DFT results

- ordered RuSi0.5Ge1.5 (P3m1, no. 156): r²SCAN theoretical density 7.315 g cm⁻³, avg. NN distance rNN 2.428 Å, length of lattice vector a 4.027 Å, c lattice constant 7.243 Å, average distance from the Ru site to its 4 nearest neighbors 2.426 Å
- Co2IrTi (P4/mmm, no. 123): PET-OMat-S (machine-learned potential) (remark: without LO-TO splitting) highest-frequency Γ mode without LO–TO splitting 263 1/cm